Simulation summary

| Compound | Symmetry | Method | Result |
|---|---|---|---|
| As2Se | P-3m1 | r2SCAN+rVV10 | fraction of incident sunlight absorbed by an opaque specimen 45 %; visible transmittance T$_{vis}$ at a film thickness of 10 nm 11 %; hyperbolic bandwidth 0.00 eV; mean imaginary part of the interband dielectric function from 800 to 2500 nm 16 |
| BiRuF$_6$ | R$\bar{3}$, #148 | DFT (r2SCAN) | K/G 1.49; longitudinal sound velocity 2.67 km s⁻¹; shear sound velocity 1.59 km s⁻¹; v$_m$ 1.76 km s⁻¹; Debye temp. 212 K; minimum lattice contribution to the thermal conductivity 0.53 W/(m K) |
| La3Pt4In7 | C2/m | DFT (r2SCAN) | free-carrier plasma frequency 3.10 eV; r.m.s. Fermi speed 4.16 ×10⁵ m/s; figure of merit ρ$_{0λ}$ 23.3 ×10⁻¹⁶ Ω m²; smallest intraband plasma frequency 2.23 eV; largest intraband plasma frequency 4.14 eV; best-axis ρλ 14.2 ×10⁻¹⁶ Ω m² |
| Cs$_2$CmNb$_2$O$_7$ | Cmcm, #63 | DFT (r2SCAN) | NN Nb–O separation 1.84 Å; shortest Cm–O bond length 2.39 Å; NN Cs–O separation 2.83 Å |
| SrZnIn3 | I4mm | DFT (r2SCAN) | ε″ (interband, 0.5 eV) 23; ε″ (interband, 0.75 eV) 20; ε″ (interband, 1 eV) 21; ε″ (interband, 1.25 eV) 23; ε″ (interband, 1.5 eV) 37; ε″ (interband, 2 eV) 23 |
| Cr$_2$GeS$_4$ | Fd$\bar{3}$m, #227 | hybrid DFT (HSE06) | calculated direct gap E$_g$^dir 0.42 eV |
| Os$_2$OF$_8$ | C2/m, #12 | r2SCAN+rVV10 | size of the spin moment per osmium atom with spin-orbit interaction included 0.97 μB |
| RbNpTiO$_5$ | C2/c, #15 | DFT (r2SCAN) | magnetic moment 0.25 μB per atom |
| LiPa$_9$O$_{20}$ | P$\bar{1}$, #2 | DFT (r2SCAN) | magnetic moment 0.20 μB per atom |
| hexagonal Fr2ThF6 | P-62m | DFT (r2SCAN) | DOS effective mass m$_d$* of the conduction band 0.69 mₑ; N$_c$ at 300 K 1.4e+19 cm^-3; CB1–CB2 separation 0.77 eV; hole eff. mass 17 mₑ; hole DOS effective mass 25 mₑ; 300 K effective density of valence-band states N$_V$ 3.2e+21 cm^-3 |
| Na$_3$PdH$_4$ | Pmn2$_1$, #31 | DFT (r2SCAN) | formation energy from the elements -0.25 eV/atom |
| LaPtAu$_2$ | C2/c, #15 | DFT (r2SCAN) | mean atomic volume 21.6 Å³/atom |
| Pd4CuAu | P4/mmm | hybrid DFT (HSE06) | calculated band gap 0.00 eV |
| Pt$_5$As$_2$ | C2/c, #15 | DFT (r2SCAN) | R(450 nm) 52 %; R(550 nm) 55 %; R(633 nm) 56 %; R(650 nm) 57 % |
| La$_2$PtCuAs$_2$O$_2$ | P$\bar{4}$m2, #115 | DFT (r2SCAN) | ⟨V$_{Bader}$⟩(La) 19.6 Å3; ⟨V$_{Bader}$⟩(Pt) 22.0 Å3; ⟨V$_{Bader}$⟩(Cu) 13.3 Å3; ⟨V$_{Bader}$⟩(As) 22.7 Å3; ⟨V$_{Bader}$⟩(O) 13.6 Å3 |
| La3ScSb2 | Immm | r2SCAN+rVV10 | K$_0$ 55 GPa |
| MgCoSn$_4$ | P4/mmm, #123 | DFT (r2SCAN) | ⟨V$_{Bader}$⟩(Mg) 8.0 Å3; ⟨V$_{Bader}$⟩(Co) 14.9 Å3; ⟨V$_{Bader}$⟩(Sn) 30.0 Å3 |
| Ca$_3$Rh$_4$Ga$_2$ | C2/m, #12 | DFT (r2SCAN) | NN Rh–Ga separation 2.48 Å; NN Ca–Rh separation 2.89 Å |
| Ti3NbIr | P-1 | DFT (r2SCAN) | real permittivity ε′ at 633 nm -1.7; imaginary permittivity ε″ at 633 nm 28 |
| Rb$_2$CaZnF$_6$ | Fm$\bar{3}$m, #225 | DFT (r2SCAN) | ⟨V$_{Bader}$⟩(Rb) 23.7 Å3; ⟨V$_{Bader}$⟩(Ca) 11.2 Å3; ⟨V$_{Bader}$⟩(Zn) 8.5 Å3; ⟨V$_{Bader}$⟩(F) 14.8 Å3 |
| MgTiPtZn | F-43m | DFT (r2SCAN) | R(450 nm) 53 %; R(550 nm) 48 %; R(633 nm) 56 %; R(650 nm) 58 % |
| Fr$_2$SiS$_4$ | C2/m, #12 | r2SCAN+rVV10 | energy above the convex hull 0.0 meV atom⁻¹; crystallographic density D$_x$ 4.43 g/cm3; formation energy with SOC -1.142 eV/atom |
| Cd$_3$NpO$_6$ | R$\bar{3}$, #148 | DFT (r2SCAN) | formation energy from the elements -1.99 eV/atom |
| Mg4Pt7Si6 | Im-3m | DFT (r2SCAN) | formation energy from the elements -0.82 eV/atom |